## H2N–Si–Si(O)–Cl dimers
DFT-PBE results
strain plus steric repulsion energy: 0.94 eV per dimer

## H2N–Si–NH–Si–F surface dimer
DFT-PBE results
strain plus steric repulsion energy: -0.09 eV per dimer
ionization potential (IP): 4.44 eV

## H–Si–Si–PH2 dimer with O inserted into the dimer bond
DFT-PBE results
strain plus steric repulsion energy: 0.27 eV per dimer

## HO–Si(CH2)–O–Si–CCH dimer on a surface strained by +2%
DFT-PBE results
strain plus steric repulsion energy: 0.90 eV per dimer

## H–Si(O)–NH–Si–CH3 dimer structure at a strain of +1%
DFT-PBE results
strain plus steric repulsion energy: 0.93 eV per dimer
ionization potential (IP): 3.83 eV

## NC–Si(NH)–O–Si–NH2 dimer on a surface strained by −1%
DFT-PBE results
strain plus steric repulsion energy: 0.99 eV per dimer
ionization potential (IP): 5.81 eV

## H–Si–O–Si–OH dimer configuration under +1.5% strain
DFT-PBE results
strain plus steric repulsion energy: -0.14 eV per dimer
ionization potential (IP): 4.50 eV

## O-bridged dimer H3C-Si-O-Si-F (ε = +2%)
DFT-PBE results
strain plus steric repulsion energy: -0.04 eV per dimer
ionization potential (IP): 4.82 eV

## HO–Si(O)–O–Si–OH dimer on a surface strained by +1%
DFT-PBE results
strain plus steric repulsion energy: 0.08 eV per dimer

## NC–Si–CH2–Si–F surface dimer
DFT-PBE results
strain plus steric repulsion energy: 0.54 eV per dimer

## H3C-Si(O)(O)-CH2-Si-H dimer structure (ε = +0.5%)
DFT-PBE results
strain plus steric repulsion energy: 0.77 eV per dimer
ionization potential (IP): 3.75 eV

## H3CO–Si(NH)(O)–O–Si–CCH dimer on a surface strained by +1%
DFT-PBE results
strain plus steric repulsion energy: 0.75 eV per dimer